{"compound": "Na2LaSbTe3S", "space_group": "Pm, No. 6", "method": "DFT (PBEsol)", "bulk modulus [GPa]": 29}
{"compound": "intermetallic K4Cd2PbSn", "space_group": "Amm2, No. 38", "method": "DFT (PBEsol)", "bulk modulus [GPa]": 15}
{"compound": "intermetallic VWPd", "space_group": "P4/nmm, No. 129", "method": "DFT (r2SCAN)", "bulk modulus [GPa]": 223}
{"compound": "InAlAsSb", "space_group": "P3m1, No. 156", "method": "SevenNet-l3i5 (machine-learned potential)", "bulk modulus [GPa]": 49}
{"compound": "CsKMg2Sb2 (cesium potassium magnesium antimonide)", "space_group": "P4mm, No. 99", "method": "BEEF-vdW", "bulk modulus [GPa]": 17}
{"compound": "intermetallic Fe5Rh3", "space_group": "Im-3m, No. 229", "method": "DFT (PBEsol)", "bulk modulus [GPa]": 218}
{"compound": "Mg5Ta4", "space_group": "I4/mmm", "method": "PET-OMAD-S (machine-learned potential)", "bulk modulus [GPa]": 71}
{"compound": "LaY2B6 (lanthanum yttrium boride)", "space_group": "R-3m, No. 166", "method": "DFT (PBEsol)", "bulk modulus [GPa]": 143}
{"compound": "intermetallic Nb8NiPt3", "space_group": "I4mm, No. 107", "method": "MACE-MPA-0 (machine-learned potential)", "bulk modulus [GPa]": 204}
{"compound": "intermetallic Pt2ZnGa2", "space_group": "P-3m1, No. 164", "method": "PET-MAD-S 1.6 (machine-learned potential)", "bulk modulus [GPa]": 146}
{"compound": "intermetallic MnNi2Al3", "space_group": "P4/mmm, No. 123", "method": "MACE-MPA-0 (machine-learned potential)", "bulk modulus [GPa]": 130}
{"compound": "NaTlCl4 (sodium thallium chloride)", "space_group": "I41/a, No. 88", "method": "DFT (PBEsol)", "bulk modulus [GPa]": 18}
{"compound": "Hf3Zr3GaSb2 (hafnium zirconium gallium antimonide)", "space_group": "P-62m, No. 189", "method": "DFT (r2SCAN)", "bulk modulus [GPa]": 123}
{"compound": "Ti4Mn2Rh4Au2AlGa3", "space_group": "Fmm2, No. 42", "method": "PET-OMat-S (machine-learned potential)", "bulk modulus [GPa]": 172}
{"compound": "intermetallic LaCoNiGa5", "space_group": "Imm2, No. 44", "method": "DFT (PBEsol)", "bulk modulus [GPa]": 101}
{"compound": "LaFe2Si (lanthanum iron silicide)", "space_group": "R-3m, No. 166", "method": "DFT (PBEsol)", "bulk modulus [GPa]": 112}
{"compound": "intermetallic Sc2Pt2Ga", "space_group": "Immm, No. 71", "method": "MACE-MPA-0 (machine-learned potential)", "bulk modulus [GPa]": 125}
{"compound": "L12 Ni3Al", "method": "PET-OMat-S (machine-learned potential)", "bulk modulus [GPa]": 186, "experiment": "bulk modulus = 174 GPa"}
{"compound": "intermetallic Ta3Ir", "space_group": "Pm-3n, No. 223", "method": "PET-OMat-S (machine-learned potential)", "bulk modulus [GPa]": 229}
{"compound": "intermetallic Sr3Ni", "space_group": "P6322, No. 182", "method": "SevenNet-l3i5 (machine-learned potential)", "bulk modulus [GPa]": 17}
{"compound": "CaCuPtGe2 (calcium copper platinum germanide)", "space_group": "I-4m2, No. 119", "method": "PET-OMAD-S (machine-learned potential)", "bulk modulus [GPa]": 94}
{"compound": "TiNb2N3 (titanium niobium nitride)", "space_group": "P-6m2, No. 187", "method": "DFT (PBEsol)", "bulk modulus [GPa]": 315}
{"compound": "AgZn2TlS4 (silver zinc thallium sulfide)", "space_group": "I-42m, No. 121", "method": "DFT (PBEsol)", "bulk modulus [GPa]": 67}
{"compound": "Zr6N5O", "space_group": "C2/m", "method": "DFT (r2SCAN)", "bulk modulus [GPa]": 247}
{"compound": "CsTlO2 (cesium thallium oxide)", "space_group": "R-3m, No. 166", "method": "MACE-MPA-0+D3(BJ) (machine-learned potential)", "bulk modulus [GPa]": 74}
{"compound": "KMgCuSe2 (potassium magnesium copper selenide)", "space_group": "P2/c, No. 13", "method": "PET-OMat-S (machine-learned potential)", "bulk modulus [GPa]": 19}
{"compound": "Co6BPb2", "space_group": "Fm-3m, No. 225", "method": "DFT (r2SCAN)", "bulk modulus [GPa]": 129}
{"compound": "RbLiHgF6 (rubidium lithium mercury fluoride)", "space_group": "P312, No. 149", "method": "PET-MAD-S 1.6 (machine-learned potential)", "bulk modulus [GPa]": 27}
{"compound": "Sr2PAt", "space_group": "R-3m, No. 166", "method": "PET-MAD-S 1.6 (machine-learned potential)", "bulk modulus [GPa]": 26}
{"compound": "Ti4Ag4Cu4Al3Ga", "space_group": "P-43m, No. 215", "method": "PET-OMAD-S (machine-learned potential)", "bulk modulus [GPa]": 126}
{"compound": "intermetallic Ti2Ru3Ni2Al3", "space_group": "P4mm, No. 99", "method": "DFT (PBEsol)", "bulk modulus [GPa]": 202}
{"compound": "MnNb2S6 (manganese niobium sulfide)", "space_group": "C2/m, No. 12", "method": "rVV10", "remark": "not the ground state", "bulk modulus [GPa]": 44}